First-principles data

Within rev-vdW-DF2 with HSE06 band edges, Gd$_{\mathrm{Mo}}$ in 2H-MoTe$_2$ (using elemental reference phases for the atomic chemical potentials) (remark: the guest's 4f shell is frozen; not checked against measurements) is found to have a defect formation energy E^f for a mid-gap Fermi level of -0.62 eV and a ground-state defect charge for E$_F$ − E$_V$ = E$_g$/2 of -1 e.

interfacial Ti replacing Ni in the CSL-matched interface of bcc Ta(110) with NiAl(110) (solute on the most open Ni site, 0.70 nm² per solute atom, 2:3 surface-cell match, 0° rotation, Ta strain 0.1% and 0.1%) was studied in r²SCAN (remark: not checked against measurements; an idealized interface, with no sites tried inside the Ta), where its segregation energy relative to a substitutional site in bulk NiAl (negative = favorable segregation) equals -0.89 eV.

Within HISS, Cl on O's site in amorphous In-Ga-Zn oxide (In:Ga:Zn = 2:3:1) (at an O site originally bonded to Ga at 1.94 Å, Ga at 2.06 Å, In at 2.23 Å, In at 2.37 Å) (remark: a learned potential made the glass; not checked against measurements; one site in one model) is found to have a Fermi level, counted upwards from the conduction band minimum, at which the ion takes two electrons and parts into a neutral O vacancy and a distant ion (charge +1) of 0.52 eV.

Within r2SCAN+rVV10, a surface Si atom (bonded to Si and 2 Ge, and to N of the adsorbate; 1.9 Å below the adsorbate-free surface's top heavy atom) beside reacted Hf(NMe2)4 (turned into C8H24ClHfN4 (with Cl from the slab, on Si)) on (2×1)-reconstructed Si$_{0.5}$Ge$_{0.5}$(100) with each dimer atom capped by a single Cl (at a coverage of 0.82/nm²) (remark: one random arrangement of the alloy; other products may be lower) is found to have an internuclear distance of the silicon-silicon bond of 2.40 Å, a shortest Si-Ge bond distance of 2.41 Å, a longest Si-Ge bond distance of 2.50 Å and a Si(surface)-N(adsorbate) bond distance of 1.82 Å.